Relaxed structures from a DFT study of SiH2I2 adsorbed on Ni/Si-terminated NiSi(111) precovered with 0.6 iPr-dad per nm²

They can include metastable forms and reference structures, such as a clean host or a free molecule. Learned potentials proposed many of the starting structures, and made any amorphous part.

A slab (C8H18I2N2Ni56Si65), relaxed in rev-vdW-DF2 with the first 68 atoms held:
151
Lattice="12.7812 0 0 -2.3901 12.0786 0 0 0 27.5" pbc="T T F"
Si 12.391 1.375 6
Si 5.402 4.395 6
Si 11.195 7.415 6
Si 4.207 10.434 6
Ni 7.761 0.351 6.214
Ni 0.773 3.371 6.214
Ni 6.566 6.391 6.214
Ni -0.422 9.41 6.214
Si 2.795 2.331 6.349
Si 8.588 5.351 6.349
Si 1.6 8.37 6.349
Si 7.393 11.39 6.349
Si 8.068 2.721 6.425
Si 1.08 5.741 6.425
Si 6.873 8.76 6.425
Si -0.115 11.78 6.425
Ni 10.09 1.681 6.56
Ni 3.102 4.701 6.56
Ni 8.895 7.721 6.56
Ni 1.907 10.74 6.56
Si 5.46 0.657 6.774
Si 11.253 3.677 6.774
Si 4.265 6.697 6.774
Si 10.058 9.716 6.774
Ni 4.741 2.824 7.511
Ni 10.534 5.844 7.511
Ni 3.546 8.863 7.511
Ni 9.339 11.883 7.511
Ni 1.213 1.257 7.78
Ni 7.007 4.277 7.78
Ni 0.018 7.296 7.78
Ni 5.811 10.316 7.78
Si 7.483 0.404 8.517
Si 0.494 3.424 8.517
Si 6.288 6.443 8.517
Si -0.701 9.463 8.517
Ni 8.646 2.4 8.731
Ni 1.658 5.42 8.731
Ni 7.451 8.439 8.731
Ni 0.463 11.459 8.731
Si 10.668 1.36 8.866
Si 3.16 1.75 8.942
Si 3.68 4.379 8.866
Si 8.953 4.77 8.942
Si 9.473 7.399 8.866
Si 1.965 7.789 8.942
Si 2.485 10.419 8.866
Si 7.758 10.809 8.942
Ni 5.182 0.71 9.077
Ni 10.975 3.73 9.077
Ni 3.987 6.749 9.077
Ni 9.78 9.769 9.077
Si 6.345 2.706 9.291
Si -0.643 5.725 9.291
Si 5.15 8.745 9.291
Si -1.838 11.765 9.291
Ni -0.167 1.853 10.028
Ni 5.627 4.873 10.028
Ni -1.362 7.892 10.028
Ni 4.432 10.912 10.028
Ni 9.087 0.286 10.296
Ni 2.099 3.305 10.296
Ni 7.892 6.325 10.296
Ni 0.903 9.345 10.296
Si 8.368 2.453 11.033
Si 1.38 5.472 11.033
Si 7.173 8.492 11.033
Si 0.185 11.512 11.033
Ni 9.524 4.44 11.236
Ni 8.339 10.477 11.214
Ni 3.721 1.433 11.257
Ni 2.538 7.489 11.259
Si 5.746 0.372 11.409
Si 11.532 3.368 11.418
Si 4.556 6.416 11.407
Si 9.824 6.807 11.443
Si 10.34 9.428 11.409
Si 11.028 0.749 11.481
Si 4.04 3.804 11.462
Si 2.85 9.847 11.453
Ni 6.055 2.74 11.573
Ni -0.932 5.749 11.573
Ni 4.866 8.79 11.583
Ni -2.117 11.782 11.569
Si 0.258 7.74 11.735
Si 1.433 1.729 11.797
Si 7.233 4.743 11.795
Si 6.06 10.781 11.787
Ni 7.698 0.879 12.535
Ni 6.49 6.921 12.532
Ni 0.683 3.916 12.554
Ni -0.562 9.959 12.675
Ni 9.933 2.286 12.847
Ni 2.973 5.376 12.831
Ni 8.746 8.327 12.845
Ni 1.752 11.383 12.842
Si 3.402 1.352 13.649
Si 9.184 4.333 13.634
Si 8.046 10.402 13.609
Ni 11.559 0.424 13.714
Ni 4.536 3.462 13.691
Ni 10.285 6.434 13.662
Si 2.248 7.402 13.677
Ni 3.314 9.497 13.674
Si 6.475 2.331 13.938
Ni -0.103 7.52 13.897
Ni 1.067 1.727 14.03
Si 11.845 2.819 14.013
Ni 6.843 4.61 13.992
Si -0.622 5.283 13.98
Si 4.925 5.859 14.034
Si 5.267 8.382 13.951
Si 10.714 8.693 13.985
Ni 5.658 10.654 13.968
Si -1.546 11.57 14.004
Si 3.726 11.886 13.965
Si 2.347 3.606 14.133
Si 8.079 6.527 14.234
Si 1.092 9.551 14.204
Si 9.314 0.47 14.252
N 10.752 9.347 15.608
C -1.496 10.67 15.846
H 1.262 1.552 16.028
H 2.981 10.065 16.038
N 0.911 10.154 15.964
H 9.754 7.694 16.311
H 8.146 9.605 16.418
C -0.16 10.764 16.416
H -2.189 11.285 16.446
C 10.089 8.661 16.734
H 4.665 0.294 16.811
C 2.169 10.195 16.776
H 11.926 2.521 16.975
I 1.669 4.595 17.098
H 2.042 8.054 17.139
Si 0.611 2.332 17.168
C 8.849 9.403 17.24
H -0.027 11.439 17.271
H -0.842 7.787 17.472
C 2.396 11.518 17.496
C 2.187 8.985 17.708
H 9.109 10.359 17.722
C 11.079 8.354 17.858
H 3.43 11.534 17.87
H 8.33 8.787 17.99
H 3.157 8.928 18.221
H -1.334 9.282 18.327
H 1.73 11.657 18.361
H 1.391 9.058 18.465
H 10.589 7.759 18.644
I 0.958 1.227 19.389

A slab (C8H18I2N2Ni56Si65), relaxed in rev-vdW-DF2 with the first 68 atoms held:
151
Lattice="12.7812 0 0 -2.3901 12.0786 0 0 0 27.5" pbc="T T F"
Si 12.391 1.375 6
Si 5.402 4.395 6
Si 11.195 7.415 6
Si 4.207 10.434 6
Ni 7.761 0.351 6.214
Ni 0.773 3.371 6.214
Ni 6.566 6.391 6.214
Ni -0.422 9.41 6.214
Si 2.795 2.331 6.349
Si 8.588 5.351 6.349
Si 1.6 8.37 6.349
Si 7.393 11.39 6.349
Si 8.068 2.721 6.425
Si 1.08 5.741 6.425
Si 6.873 8.76 6.425
Si -0.115 11.78 6.425
Ni 10.09 1.681 6.56
Ni 3.102 4.701 6.56
Ni 8.895 7.721 6.56
Ni 1.907 10.74 6.56
Si 5.46 0.657 6.774
Si 11.253 3.677 6.774
Si 4.265 6.697 6.774
Si 10.058 9.716 6.774
Ni 4.741 2.824 7.511
Ni 10.534 5.844 7.511
Ni 3.546 8.863 7.511
Ni 9.339 11.883 7.511
Ni 1.213 1.257 7.78
Ni 7.007 4.277 7.78
Ni 0.018 7.296 7.78
Ni 5.811 10.316 7.78
Si 7.483 0.404 8.517
Si 0.494 3.424 8.517
Si 6.288 6.443 8.517
Si -0.701 9.463 8.517
Ni 8.646 2.4 8.731
Ni 1.658 5.42 8.731
Ni 7.451 8.439 8.731
Ni 0.463 11.459 8.731
Si 10.668 1.36 8.866
Si 3.16 1.75 8.942
Si 3.68 4.379 8.866
Si 8.953 4.77 8.942
Si 9.473 7.399 8.866
Si 1.965 7.789 8.942
Si 2.485 10.419 8.866
Si 7.758 10.809 8.942
Ni 5.182 0.71 9.077
Ni 10.975 3.73 9.077
Ni 3.987 6.749 9.077
Ni 9.78 9.769 9.077
Si 6.345 2.706 9.291
Si -0.643 5.725 9.291
Si 5.15 8.745 9.291
Si -1.838 11.765 9.291
Ni -0.167 1.853 10.028
Ni 5.627 4.873 10.028
Ni -1.362 7.892 10.028
Ni 4.432 10.912 10.028
Ni 9.087 0.286 10.296
Ni 2.099 3.305 10.296
Ni 7.892 6.325 10.296
Ni 0.903 9.345 10.296
Si 8.368 2.453 11.033
Si 1.38 5.472 11.033
Si 7.173 8.492 11.033
Si 0.185 11.512 11.033
Ni 3.725 1.42 11.232
Ni 9.523 4.437 11.227
Ni 8.339 10.491 11.234
Ni 2.537 7.488 11.259
Si 5.745 0.368 11.414
Si 11.535 3.372 11.416
Si 4.544 6.405 11.413
Si 9.829 6.803 11.44
Si 10.341 9.433 11.412
Si 11.04 0.76 11.464
Si 4.027 3.79 11.49
Si 2.849 9.851 11.454
Ni 6.051 2.742 11.57
Ni -0.926 5.746 11.579
Ni 4.862 8.786 11.583
Ni -2.11 11.789 11.578
Si 0.258 7.74 11.734
Si 1.441 1.739 11.779
Si 7.23 4.743 11.796
Si 6.055 10.774 11.776
Ni 0.688 3.909 12.541
Ni 6.485 6.918 12.533
Ni 7.684 0.892 12.554
Ni -0.56 9.96 12.677
Ni 9.945 2.294 12.833
Ni 8.748 8.317 12.838
Ni 1.745 11.389 12.847
Ni 2.956 5.354 12.856
Si 3.387 1.375 13.63
Si 9.182 4.333 13.615
Si 8.031 10.367 13.633
Ni 11.561 0.405 13.699
Ni 4.507 3.478 13.724
Ni 10.293 6.427 13.656
Si 2.253 7.399 13.673
Ni 3.31 9.494 13.674
Si 6.428 2.334 13.94
Ni -0.097 7.501 13.895
Si 5.263 8.38 13.948
Ni 1.058 1.713 13.968
Si 11.861 2.805 14.042
Ni 6.839 4.61 13.999
Si -0.617 5.261 13.989
Si 4.912 5.855 14.024
Si 10.724 8.682 13.98
Ni 5.645 10.652 13.959
Si -1.527 11.575 14.023
Si 3.709 11.881 13.973
Si 9.329 0.456 14.148
Si 8.085 6.535 14.23
Si 1.088 9.541 14.206
Si 2.296 3.59 14.256
N 10.755 9.331 15.605
C -1.5 10.656 15.85
N 0.907 10.141 15.971
H 2.978 10.073 16.038
H 9.786 7.658 16.302
H 9.516 4.55 16.375
H 8.124 9.509 16.391
C -0.162 10.761 16.414
H -2.195 11.277 16.439
C 10.096 8.633 16.727
H 7.054 4.363 16.798
C 2.166 10.18 16.78
H 4.655 0.279 16.861
I 8.612 1.51 17.045
H 2.065 8.028 17.104
Si 8.428 3.995 17.225
C 8.832 9.346 17.218
H -0.023 11.462 17.245
H -0.828 7.799 17.488
C 2.386 11.488 17.527
C 2.2 8.951 17.688
H 9.06 10.321 17.679
C 11.077 8.347 17.863
H 3.418 11.501 17.906
H 8.331 8.729 17.98
H 3.172 8.897 18.197
H -1.359 9.282 18.337
H 1.406 9.002 18.449
H 1.719 11.604 18.395
H 10.589 7.74 18.641
I 8.806 4.793 19.537

A slab (C8H18I2N2Ni56Si65), relaxed in rev-vdW-DF2 with the first 68 atoms held:
151
Lattice="12.7812 0 0 -2.3901 12.0786 0 0 0 27.5" pbc="T T F"
Si 12.391 1.375 6
Si 5.402 4.395 6
Si 11.195 7.415 6
Si 4.207 10.434 6
Ni 7.761 0.351 6.214
Ni 0.773 3.371 6.214
Ni 6.566 6.391 6.214
Ni -0.422 9.41 6.214
Si 2.795 2.331 6.349
Si 8.588 5.351 6.349
Si 1.6 8.37 6.349
Si 7.393 11.39 6.349
Si 8.068 2.721 6.425
Si 1.08 5.741 6.425
Si 6.873 8.76 6.425
Si -0.115 11.78 6.425
Ni 10.09 1.681 6.56
Ni 3.102 4.701 6.56
Ni 8.895 7.721 6.56
Ni 1.907 10.74 6.56
Si 5.46 0.657 6.774
Si 11.253 3.677 6.774
Si 4.265 6.697 6.774
Si 10.058 9.716 6.774
Ni 4.741 2.824 7.511
Ni 10.534 5.844 7.511
Ni 3.546 8.863 7.511
Ni 9.339 11.883 7.511
Ni 1.213 1.257 7.78
Ni 7.007 4.277 7.78
Ni 0.018 7.296 7.78
Ni 5.811 10.316 7.78
Si 7.483 0.404 8.517
Si 0.494 3.424 8.517
Si 6.288 6.443 8.517
Si -0.701 9.463 8.517
Ni 8.646 2.4 8.731
Ni 1.658 5.42 8.731
Ni 7.451 8.439 8.731
Ni 0.463 11.459 8.731
Si 10.668 1.36 8.866
Si 3.16 1.75 8.942
Si 3.68 4.379 8.866
Si 8.953 4.77 8.942
Si 9.473 7.399 8.866
Si 1.965 7.789 8.942
Si 2.485 10.419 8.866
Si 7.758 10.809 8.942
Ni 5.182 0.71 9.077
Ni 10.975 3.73 9.077
Ni 3.987 6.749 9.077
Ni 9.78 9.769 9.077
Si 6.345 2.706 9.291
Si -0.643 5.725 9.291
Si 5.15 8.745 9.291
Si -1.838 11.765 9.291
Ni -0.167 1.853 10.028
Ni 5.627 4.873 10.028
Ni -1.362 7.892 10.028
Ni 4.432 10.912 10.028
Ni 9.087 0.286 10.296
Ni 2.099 3.305 10.296
Ni 7.892 6.325 10.296
Ni 0.903 9.345 10.296
Si 8.368 2.453 11.033
Si 1.38 5.472 11.033
Si 7.173 8.492 11.033
Si 0.185 11.512 11.033
Ni 3.761 1.424 11.233
Ni 9.528 4.446 11.223
Ni 2.531 7.473 11.256
Ni 8.305 10.513 11.261
Si 5.79 0.379 11.389
Si 11.023 0.806 11.447
Si 11.544 3.405 11.407
Si 4.511 6.376 11.411
Si 10.323 9.42 11.42
Si 2.857 9.836 11.426
Si 4.043 3.792 11.463
Si 9.818 6.809 11.485
Ni 6.057 2.738 11.585
Ni -0.933 5.755 11.585
Ni 4.89 8.768 11.609
Ni -2.133 11.789 11.576
Si 1.466 1.691 11.701
Si 7.257 4.725 11.787
Si 0.236 7.778 11.761
Si 6.015 10.784 11.818
Ni 6.472 6.874 12.483
Ni -0.498 9.95 12.525
Ni 7.716 0.904 12.59
Ni 0.627 3.921 12.683
Ni 8.7 8.389 12.82
Ni 9.979 2.368 12.856
Ni 2.903 5.306 12.86
Ni 1.822 11.371 12.861
Si 3.389 1.321 13.585
Si 9.2 4.401 13.626
Si 2.131 7.351 13.644
Ni 3.311 9.403 13.602
Ni 11.491 0.429 13.672
Ni 4.481 3.425 13.697
Ni 10.307 6.517 13.691
Si 8.023 10.468 13.661
Ni 1.065 1.431 13.827
Ni -0.166 7.793 13.937
Si 6.484 2.381 13.966
Ni 6.844 4.636 13.973
Si -0.334 5.572 14.003
Si 4.859 5.742 14.009
Si 5.126 8.127 13.999
Si 10.643 8.873 14.034
Si -1.822 11.301 13.966
Si 3.702 11.985 13.992
Si 11.928 2.682 14.054
Ni 5.664 10.782 14.089
Si 2.261 3.483 14.215
Si 8.051 6.597 14.215
Si 1.136 9.616 14.226
Si 9.319 0.674 14.297
H 4.612 11.297 15.22
N -0.443 4.987 15.637
Si 6.496 9.2 15.565
C -0.581 3.562 15.862
N 1.834 3.099 16.037
H 7.875 8.861 16.049
H 3.73 2.26 16.084
H -0.617 6.907 16.335
C 0.607 2.958 16.48
H 11.306 3.309 16.456
I 9.019 1.356 16.731
H 9.965 5.782 16.702
C 2.984 2.564 16.839
C -0.643 5.897 16.787
H 3.839 4.565 17.002
H 2.136 0.572 17.079
H 1.472 5.973 17.303
H 0.459 2.307 17.35
C 10.772 5.719 17.448
C 3.596 3.708 17.647
C 2.643 1.343 17.681
I 5.216 9.299 17.739
C 0.501 5.819 17.796
H 10.685 4.753 17.97
H 3.582 0.915 18.058
H 4.53 3.362 18.113
H 10.614 6.512 18.194
H 0.518 4.845 18.313
H 2.911 4.045 18.439
H 2.021 1.585 18.556
H 0.375 6.596 18.566

A slab (C8H18I2N2Ni56Si65), relaxed in rev-vdW-DF2 with the first 68 atoms held:
151
Lattice="12.7812 0 0 -2.3901 12.0786 0 0 0 27.5" pbc="T T F"
Si 12.391 1.375 6
Si 5.402 4.395 6
Si 11.195 7.415 6
Si 4.207 10.434 6
Ni 7.761 0.351 6.214
Ni 0.773 3.371 6.214
Ni 6.566 6.391 6.214
Ni -0.422 9.41 6.214
Si 2.795 2.331 6.349
Si 8.588 5.351 6.349
Si 1.6 8.37 6.349
Si 7.393 11.39 6.349
Si 8.068 2.721 6.425
Si 1.08 5.741 6.425
Si 6.873 8.76 6.425
Si -0.115 11.78 6.425
Ni 10.09 1.681 6.56
Ni 3.102 4.701 6.56
Ni 8.895 7.721 6.56
Ni 1.907 10.74 6.56
Si 5.46 0.657 6.774
Si 11.253 3.677 6.774
Si 4.265 6.697 6.774
Si 10.058 9.716 6.774
Ni 4.741 2.824 7.511
Ni 10.534 5.844 7.511
Ni 3.546 8.863 7.511
Ni 9.339 11.883 7.511
Ni 1.213 1.257 7.78
Ni 7.007 4.277 7.78
Ni 0.018 7.296 7.78
Ni 5.811 10.316 7.78
Si 7.483 0.404 8.517
Si 0.494 3.424 8.517
Si 6.288 6.443 8.517
Si -0.701 9.463 8.517
Ni 8.646 2.4 8.731
Ni 1.658 5.42 8.731
Ni 7.451 8.439 8.731
Ni 0.463 11.459 8.731
Si 10.668 1.36 8.866
Si 3.16 1.75 8.942
Si 3.68 4.379 8.866
Si 8.953 4.77 8.942
Si 9.473 7.399 8.866
Si 1.965 7.789 8.942
Si 2.485 10.419 8.866
Si 7.758 10.809 8.942
Ni 5.182 0.71 9.077
Ni 10.975 3.73 9.077
Ni 3.987 6.749 9.077
Ni 9.78 9.769 9.077
Si 6.345 2.706 9.291
Si -0.643 5.725 9.291
Si 5.15 8.745 9.291
Si -1.838 11.765 9.291
Ni -0.167 1.853 10.028
Ni 5.627 4.873 10.028
Ni -1.362 7.892 10.028
Ni 4.432 10.912 10.028
Ni 9.087 0.286 10.296
Ni 2.099 3.305 10.296
Ni 7.892 6.325 10.296
Ni 0.903 9.345 10.296
Si 8.368 2.453 11.033
Si 1.38 5.472 11.033
Si 7.173 8.492 11.033
Si 0.185 11.512 11.033
Ni 9.533 4.449 11.231
Ni 2.531 7.458 11.231
Ni 8.329 10.477 11.228
Ni 3.733 1.449 11.258
Si 5.738 0.364 11.413
Si 11.025 0.763 11.441
Si 11.535 3.392 11.413
Si 4.551 6.407 11.415
Si 10.339 9.41 11.418
Si 4.043 3.812 11.454
Si 9.843 6.797 11.466
Si 2.832 9.829 11.492
Ni 6.057 2.746 11.582
Ni -0.915 5.748 11.577
Ni 4.856 8.78 11.57
Ni -2.121 11.785 11.579
Si 1.453 1.7 11.733
Si 7.25 4.736 11.78
Si 0.246 7.776 11.779
Si 6.036 10.779 11.788
Ni 7.677 0.88 12.534
Ni -0.506 9.946 12.537
Ni 6.49 6.931 12.552
Ni 0.634 3.919 12.677
Ni 9.943 2.275 12.841
Ni 2.942 5.352 12.848
Ni 8.751 8.331 12.838
Ni 1.76 11.393 12.856
Si 9.228 4.328 13.63
Si 2.194 7.417 13.629
Si 7.976 10.362 13.617
Ni 11.489 0.381 13.66
Si 3.448 1.36 13.672
Ni 4.503 3.458 13.674
Ni 10.369 6.444 13.699
Ni 3.312 9.518 13.726
Ni 1.098 1.461 13.894
Si 6.455 2.344 13.949
Si 5.239 8.381 13.942
Si 11.919 2.641 13.982
Ni 6.839 4.615 13.966
Si -0.328 5.537 14.02
Si 4.906 5.847 13.978
Ni -0.134 7.752 13.968
Si 10.669 8.843 14.043
Ni 5.637 10.653 13.982
Si -1.803 11.3 13.984
Si 3.713 11.896 14.027
Si 9.284 0.477 14.212
Si 2.282 3.501 14.204
Si 8.136 6.489 14.153
Si 1.1 9.631 14.259
N 11.935 3.301 15.605
C -0.307 4.619 15.85
H 4.168 4.008 16.041
N 2.099 4.096 15.97
H 10.89 1.665 16.283
H 8.724 10.499 16.259
H 9.322 3.598 16.409
C 1.031 4.718 16.414
H -0.998 5.247 16.436
C 11.249 2.618 16.719
C 3.357 4.13 16.781
H 3.477 6.308 16.84
H 3.235 1.983 17.126
I 7.448 7.633 17.096
C 10.023 3.381 17.23
H 1.173 5.419 17.245
H 0.29 1.687 17.455
C 3.589 5.445 17.514
Si 8.157 9.972 17.532
C 3.376 2.911 17.701
H 10.299 4.332 17.713
C 12.222 2.27 17.845
H 4.621 5.45 17.894
H 9.495 2.77 17.977
H 4.346 2.853 18.216
I 6.281 11.4 18.217
H -0.166 3.18 18.328
H 2.924 5.576 18.381
H 2.579 2.977 18.458
H 11.711 1.679 18.62
H 9.152 9.939 18.638

A slab (C8H18I2N2Ni56Si65), relaxed in rev-vdW-DF2 with the first 68 atoms held:
151
Lattice="12.7812 0 0 -2.3901 12.0786 0 0 0 27.5" pbc="T T F"
Si 12.391 1.375 6
Si 5.402 4.395 6
Si 11.195 7.415 6
Si 4.207 10.434 6
Ni 7.761 0.351 6.214
Ni 0.773 3.371 6.214
Ni 6.566 6.391 6.214
Ni -0.422 9.41 6.214
Si 2.795 2.331 6.349
Si 8.588 5.351 6.349
Si 1.6 8.37 6.349
Si 7.393 11.39 6.349
Si 8.068 2.721 6.425
Si 1.08 5.741 6.425
Si 6.873 8.76 6.425
Si -0.115 11.78 6.425
Ni 10.09 1.681 6.56
Ni 3.102 4.701 6.56
Ni 8.895 7.721 6.56
Ni 1.907 10.74 6.56
Si 5.46 0.657 6.774
Si 11.253 3.677 6.774
Si 4.265 6.697 6.774
Si 10.058 9.716 6.774
Ni 4.741 2.824 7.511
Ni 10.534 5.844 7.511
Ni 3.546 8.863 7.511
Ni 9.339 11.883 7.511
Ni 1.213 1.257 7.78
Ni 7.007 4.277 7.78
Ni 0.018 7.296 7.78
Ni 5.811 10.316 7.78
Si 7.483 0.404 8.517
Si 0.494 3.424 8.517
Si 6.288 6.443 8.517
Si -0.701 9.463 8.517
Ni 8.646 2.4 8.731
Ni 1.658 5.42 8.731
Ni 7.451 8.439 8.731
Ni 0.463 11.459 8.731
Si 10.668 1.36 8.866
Si 3.16 1.75 8.942
Si 3.68 4.379 8.866
Si 8.953 4.77 8.942
Si 9.473 7.399 8.866
Si 1.965 7.789 8.942
Si 2.485 10.419 8.866
Si 7.758 10.809 8.942
Ni 5.182 0.71 9.077
Ni 10.975 3.73 9.077
Ni 3.987 6.749 9.077
Ni 9.78 9.769 9.077
Si 6.345 2.706 9.291
Si -0.643 5.725 9.291
Si 5.15 8.745 9.291
Si -1.838 11.765 9.291
Ni -0.167 1.853 10.028
Ni 5.627 4.873 10.028
Ni -1.362 7.892 10.028
Ni 4.432 10.912 10.028
Ni 9.087 0.286 10.296
Ni 2.099 3.305 10.296
Ni 7.892 6.325 10.296
Ni 0.903 9.345 10.296
Si 8.368 2.453 11.033
Si 1.38 5.472 11.033
Si 7.173 8.492 11.033
Si 0.185 11.512 11.033
Ni 3.726 1.421 11.231
Ni 9.524 4.439 11.232
Ni 8.338 10.479 11.215
Ni 2.537 7.488 11.258
Si 5.746 0.371 11.41
Si 11.535 3.369 11.419
Si 4.546 6.406 11.414
Si 10.339 9.428 11.415
Si 11.032 0.75 11.474
Si 4.029 3.792 11.491
Si 9.823 6.806 11.45
Si 2.849 9.849 11.455
Ni 6.053 2.74 11.572
Ni -0.933 5.747 11.573
Ni 4.864 8.787 11.582
Ni -2.111 11.787 11.573
Si 0.258 7.74 11.734
Si 1.44 1.737 11.774
Si 7.232 4.742 11.795
Si 6.056 10.782 11.789
Ni 7.691 0.886 12.544
Ni 0.688 3.917 12.549
Ni 6.487 6.921 12.534
Ni -0.565 9.963 12.68
Ni 9.938 2.287 12.83
Ni 1.746 11.39 12.845
Ni 2.959 5.361 12.858
Ni 8.745 8.327 12.851
Si 3.384 1.371 13.63
Si 9.182 4.327 13.629
Si 8.039 10.405 13.608
Ni 11.561 0.421 13.698
Ni 4.519 3.474 13.721
Ni 10.29 6.434 13.672
Si 2.245 7.403 13.673
Ni 3.309 9.5 13.676
Si 6.455 2.34 13.942
Ni -0.107 7.519 13.895
Si 5.266 8.389 13.949
Ni 1.057 1.727 13.96
Si 11.85 2.806 14.032
Ni 6.841 4.615 13.992
Si -0.612 5.276 13.961
Si 4.917 5.861 14.026
Si 10.714 8.697 14
Ni 5.652 10.662 13.97
Si -1.529 11.592 14.011
Si 3.715 11.89 13.966
Si 9.317 0.479 14.244
Si 2.314 3.586 14.235
Si 8.082 6.526 14.239
Si 1.085 9.548 14.205
N 10.736 9.379 15.616
C -1.497 10.697 15.845
H 2.972 10.03 16.04
N 0.904 10.152 15.967
H 9.717 7.749 16.341
H 8.083 9.618 16.346
C -0.157 10.789 16.407
H -2.18 11.334 16.43
H 10.305 5.516 16.724
C 10.039 8.729 16.742
H 4.697 0.273 16.808
C 2.162 10.176 16.778
H 1.995 8.036 17.15
C 8.78 9.479 17.187
H -0.008 11.493 17.235
I 9.976 2.349 17.32
I 0.55 4.683 17.544
C 2.416 11.496 17.494
H -0.906 7.901 17.569
H 9.014 10.469 17.61
C 2.159 8.968 17.713
Si 10.875 4.602 17.75
C 10.994 8.467 17.906
H 3.452 11.495 17.864
H 8.259 8.901 17.966
H 3.13 8.894 18.224
H -1.442 9.413 18.357
H 1.758 11.646 18.363
H 1.367 9.058 18.472
H 10.485 7.896 18.699
H 10.524 5.004 19.14

A slab (C8H18I2N2Ni56Si65), relaxed in rev-vdW-DF2 with the first 68 atoms held:
151
Lattice="12.7812 0 0 -2.3901 12.0786 0 0 0 27.5" pbc="T T F"
Si 12.391 1.375 6
Si 5.402 4.395 6
Si 11.195 7.415 6
Si 4.207 10.434 6
Ni 7.761 0.351 6.214
Ni 0.773 3.371 6.214
Ni 6.566 6.391 6.214
Ni -0.422 9.41 6.214
Si 2.795 2.331 6.349
Si 8.588 5.351 6.349
Si 1.6 8.37 6.349
Si 7.393 11.39 6.349
Si 8.068 2.721 6.425
Si 1.08 5.741 6.425
Si 6.873 8.76 6.425
Si -0.115 11.78 6.425
Ni 10.09 1.681 6.56
Ni 3.102 4.701 6.56
Ni 8.895 7.721 6.56
Ni 1.907 10.74 6.56
Si 5.46 0.657 6.774
Si 11.253 3.677 6.774
Si 4.265 6.697 6.774
Si 10.058 9.716 6.774
Ni 4.741 2.824 7.511
Ni 10.534 5.844 7.511
Ni 3.546 8.863 7.511
Ni 9.339 11.883 7.511
Ni 1.213 1.257 7.78
Ni 7.007 4.277 7.78
Ni 0.018 7.296 7.78
Ni 5.811 10.316 7.78
Si 7.483 0.404 8.517
Si 0.494 3.424 8.517
Si 6.288 6.443 8.517
Si -0.701 9.463 8.517
Ni 8.646 2.4 8.731
Ni 1.658 5.42 8.731
Ni 7.451 8.439 8.731
Ni 0.463 11.459 8.731
Si 10.668 1.36 8.866
Si 3.16 1.75 8.942
Si 3.68 4.379 8.866
Si 8.953 4.77 8.942
Si 9.473 7.399 8.866
Si 1.965 7.789 8.942
Si 2.485 10.419 8.866
Si 7.758 10.809 8.942
Ni 5.182 0.71 9.077
Ni 10.975 3.73 9.077
Ni 3.987 6.749 9.077
Ni 9.78 9.769 9.077
Si 6.345 2.706 9.291
Si -0.643 5.725 9.291
Si 5.15 8.745 9.291
Si -1.838 11.765 9.291
Ni -0.167 1.853 10.028
Ni 5.627 4.873 10.028
Ni -1.362 7.892 10.028
Ni 4.432 10.912 10.028
Ni 9.087 0.286 10.296
Ni 2.099 3.305 10.296
Ni 7.892 6.325 10.296
Ni 0.903 9.345 10.296
Si 8.368 2.453 11.033
Si 1.38 5.472 11.033
Si 7.173 8.492 11.033
Si 0.185 11.512 11.033
Ni 8.327 10.483 11.228
Ni 3.733 1.448 11.256
Ni 9.53 4.469 11.267
Ni 2.54 7.481 11.262
Si 5.746 0.373 11.407
Si 11.525 3.385 11.418
Si 4.56 6.411 11.427
Si 9.848 6.814 11.423
Si 10.339 9.43 11.4
Si 11.021 0.764 11.458
Si 4.04 3.813 11.459
Si 2.849 9.847 11.466
Ni 6.053 2.746 11.58
Ni -0.911 5.742 11.569
Ni 4.861 8.782 11.581
Ni -2.125 11.791 11.567
Si 1.454 1.701 11.732
Si 0.265 7.755 11.74
Si 7.239 4.731 11.771
Si 6.04 10.781 11.792
Ni 7.686 0.876 12.534
Ni 6.503 6.93 12.568
Ni -0.558 9.95 12.636
Ni 0.632 3.917 12.676
Ni 8.768 8.34 12.814
Ni 1.765 11.407 12.832
Ni 9.931 2.274 12.856
Ni 2.949 5.358 12.854
Ni 10.368 6.398 13.623
Si 8.004 10.366 13.623
Ni 11.493 0.394 13.679
Si 3.423 1.36 13.666
Ni 4.512 3.454 13.677
Si 9.19 4.315 13.659
Si 2.18 7.412 13.658
Ni 3.317 9.508 13.696
Ni 1.087 1.552 13.891
Si 6.473 2.345 13.941
Ni -0.148 7.722 13.9
Si -1.737 11.418 13.945
Si 11.889 2.668 14.002
Ni 6.844 4.621 13.959
Si -0.339 5.52 14.005
Si 4.918 5.848 13.988
Si 5.254 8.383 13.953
Ni 5.649 10.646 13.985
Si 3.721 11.882 14.015
Si 10.616 8.774 14.101
Si 2.295 3.537 14.212
Si 8.164 6.528 14.151
Si 1.115 9.651 14.207
Si 9.276 0.474 14.252
N 11.937 3.337 15.623
C -0.298 4.657 15.852
N 2.109 4.134 15.977
H 4.177 4.03 16.052
H 10.892 1.71 16.322
C 1.04 4.752 16.422
H -0.986 5.292 16.436
H 9.346 3.669 16.464
Si 10.302 8.865 16.454
C 11.263 2.662 16.75
I 7.999 7.58 16.738
I 0.612 10.162 16.686
C 3.365 4.159 16.791
H 3.49 6.337 16.846
H 3.225 2.011 17.14
H 9.944 10.108 17.207
C 10.052 3.436 17.276
H 1.177 5.442 17.264
H 11.088 7.944 17.329
H 0.31 1.722 17.457
C 3.605 5.474 17.521
C 3.374 2.94 17.712
H 10.343 4.381 17.764
C 12.254 2.311 17.859
H 4.638 5.477 17.897
H 9.52 2.829 18.024
H 4.344 2.874 18.226
H -0.122 3.221 18.332
H 2.942 5.61 18.39
H 2.579 3.014 18.47
H 11.755 1.724 18.644
